monoclinic As1 S1 Sb1 Se1 Te1 (P21/c)
functional: HSE06+D3
calculated Eg: 1.23 eV

monoclinic Ag1 Al1 Ta1 (P2/m)
functional: r2SCAN meta-GGA
calculated Eg: 0.00 eV

rhombohedral Mn2 Nb1 O6 Y1 (R3)
functional: HSE06 hybrid DFT
calculated Eg: 3.62 eV

cubic ordered CdSe0.75S0.25 (P-43m)
functional: HSE06 hybrid DFT
calculated Eg: 1.60 eV

hexagonal Al4 C4 Hf1 (P63mc)
functional: HSE06 hybrid DFT
calculated Eg: 0.64 eV

rhombohedral La2 Ni1 O6 Si1 (R-3)
functional: r2SCAN meta-GGA
calculated Eg: 2.89 eV

cubic Ge1 O8 Si1 Zn4 (F-43m)
functional: r2SCAN meta-GGA
calculated Eg: 2.69 eV

monoclinic Fe2 O3 (C2/m)
functional: HSE06 hybrid DFT
calculated Eg: 3.16 eV
measured: Fe2 O3 (α, R-3c): band gap 2.2 eV (pure)